First-principles data

ferroelectric LiTaO₃ (space group R3c) / MPB, on r²SCAN with the gap of HSE06 / minimum wavelength for anomalous GVD in a waveguide: 605 nm
RbPd₃O₆ (space group C2/m) / r²SCANh (remark: the magnetic order is undecided) / largest atomic magnetic moment: 0.57 μ_B / saturation magnetisation μ_0M_s: 0.00 T / energy change from FM to the most stable non-FM ordering: -1 meV per magnetic atom